Computed values

According to DFT-r2SCAN, CaSr2Zn [#139] has a field gradient Vzz (Ca) of 0.20 ×10²¹ V/m², a field gradient's asymmetry (Ca) of 0.00, a quadrupole coupling size (Ca) of 0.193 MHz, a highest NQR line (Ca) of 0.041 MHz, a field gradient Vzz (Zn) of 0.46 ×10²¹ V/m² and a field gradient's asymmetry (Zn) of 0.00.

According to r²SCAN+rVV10, BaNa2Se4V [#121] has a field gradient Vzz (Se) of 4.14 ×10²¹ V/m² and a field gradient's asymmetry (Se) of 0.31.

According to DFT-r2SCAN, LiTlPbO4 [Imma] has a field gradient Vzz (Li) of 0.045 ×10²¹ V/m², a field gradient's asymmetry (Li) of 0.79, a quadrupole coupling size (Li) of 0.044 MHz, a highest NQR line (Li) of 0.024 MHz, a field gradient Vzz (Tl) of 11.5 ×10²¹ V/m² and a field gradient's asymmetry (Tl) of 0.92.

At the DFT-r2SCAN level, AlC2Ta2Ti [#194] shows a field gradient Vzz (Ti) of 0.29 ×10²¹ V/m², a field gradient's asymmetry (Ti) of 0.00, a quadrupole coupling size (Ti) of 1.76 MHz, a highest NQR line (Ti) of 0.377 MHz, a field gradient Vzz (Ta) of 14.3 ×10²¹ V/m² and a field gradient's asymmetry (Ta) of 0.00.

At the DFT-r2SCAN level, Co2Si2Sr [#63] shows a field gradient Vzz (Sr) of -9.07 ×10²¹ V/m², a field gradient's asymmetry (Sr) of 0.36, a quadrupole coupling size (Sr) of 66.9 MHz, a highest NQR line (Sr) of 11.0 MHz, a field gradient Vzz (Co) of 4.69 ×10²¹ V/m² and a field gradient's asymmetry (Co) of 0.54.

According to DFT-r2SCAN, Cu2HfSSeTe [#12] has a field gradient Vzz (Se) of -12.7 ×10²¹ V/m², a field gradient's asymmetry (Se) of 0.39, a field gradient Vzz (S) of 4.19 ×10²¹ V/m², a field gradient's asymmetry (S) of 0.41, a quadrupole coupling size (S) of 7.02 MHz and a highest NQR line (S) of 3.61 MHz.

According to DFT-r2SCAN, Pt3Te2 [C2/c] has a field gradient Vzz (Te) of 7.02 ×10²¹ V/m² and a field gradient's asymmetry (Te) of 0.78.

At the r²SCAN+rVV10 level, C15H19NO3 [#4] shows a field gradient Vzz (N) of -10.7 ×10²¹ V/m², a field gradient's asymmetry (N) of 0.03, a quadrupole coupling size (N) of 5.30 MHz and a highest NQR line (N) of 4.01 MHz.